Calculated properties

langasite-type Sr$_{3}$Fe$_{3}$Si$_{2}$SbO$_{14}$, Mn$_\text{Fe}$, 1-in-6 replacement | r²SCAN (remark: not the ground state; doubtful: two programs disagree under PBEsol) | energy of substitution -0.82 eV
Sc$_{4}$GeAsTe$_{2}$ (P2/m), Sb$_\text{As}$, 1-in-4 replacement | HSE | energy of substitution 1.14 eV
Si4CGe3 (P-4m2), As substituting for Ge (site 1 of 2), 1 in 12 | r²SCAN | energy of substitution 0.04 eV
CaMgSn$_{6}$ (P4/mmm), Y$_\text{Ca}$, 1-in-4 replacement | PET-MAD-S 1.6 (machine-learned potential) | energy of substitution -0.23 eV
Mg$_{5}$YPt (Cmcm), Cd$_\text{Mg}$ (10-fold site), 1-in-30 replacement | PET-OMat-S (machine-learned potential) | energy of substitution -0.29 eV
ordered In$_{0.5}$Ga$_{0.5}$As (Pmm2), Cd$_\text{In}$ (site 1 of 2), 1-in-6 replacement | GGA-PBEsol | energy of substitution 0.72 eV
Cu$_{3}$VSe$_{2}$Te$_{2}$ (Cmm2), Bi$_\text{Te}$, 1-in-8 replacement | vdW-DF2 (remark: doubtful: it includes the strain energy of another functional's geometry) | energy of substitution 1.42 eV
Co3Si (P63/mmc), Re substituting for Co, 1 in 18 | HSE (remark: doubtful: it includes the strain energy of another functional's geometry) | energy of substitution 0.06 eV
W$_{3}$B$_{2}$ (P4/mbm), P$_\text{B}$, 1-in-12 replacement | PET-OMat-S (machine-learned potential) | energy of substitution 1.36 eV
InGa$_{2}$AlP$_{4}$ (P-42m), Si$_\text{Ga}$, 1-in-8 replacement | GGA-PBEsol | energy of substitution 1.37 eV
Ca2La2Ir (P2/m), Pt substituting for Ir, 1 in 6 | r2SCAN+SOC (remark: doubtful: it includes the strain energy of another functional's geometry) | energy of substitution -0.61 eV
Ni6PtGe4 (P3m1), In substituting for Ge (site 1 of 4), 1 in 12 | r²SCAN | energy of substitution -0.08 eV